O vacancy with added S near the amorphous SiO2/amorphous InGaZnO4 interface (model 2), 1.2 Å into the a-InGaZnO4 from interface 1; r2SCAN meta-GGA (remark: one site in one model; the defect moves or rebonds away from this site; a nearby site is lower; a lower structure may be missing; includes a wider rearrangement of the stack; not checked against measurements); passivation reaction energy (negative if exothermic) exchanging atoms with orthorhombic S8 (Fermi level at mid-gap of amorphous InGaZnO4) -0.64 eV; passivation reaction energy (negative if exothermic) from H2S, releasing H2, Fermi level at mid-gap of amorphous InGaZnO4 -0.36 eV
amorphous Si2N2O with NH2, OH and NH surface densities of 1.7, 3.4 and 3.4 nm⁻², respectively, etch step (*N)(*O)2Si(NH2) + HF(g) + H2O(g) → (*N)(*O)2SiF + H2O(g) + NH3(g) (HF replacing NH2, with H2O as the proton's relay), site: Si, initial bonds: O 1.63 Å, O 1.64 Å, N 1.71 Å, N 1.72 Å, bond broken: 1.71 Å, cell area: 1.18 nm²; RPBE//r²SCAN+rVV10 (remark: r2SCAN+rVV10 missed its lab check on barriers; its edge-sharing tetrahedra may be unusually reactive; one patch of a glass that a learned potential made; one site of one small amorphous model; the surface is metastable, as it has a lower form); Ea (from the adsorbed state) 0.73 eV; energy of the transition state with respect to the infinitely separated reactants -0.01 eV; reverse barrier from the adsorbed products 1.40 eV; maximum energy increase from any state to any later state along the reaction path, counting desorption 0.73 eV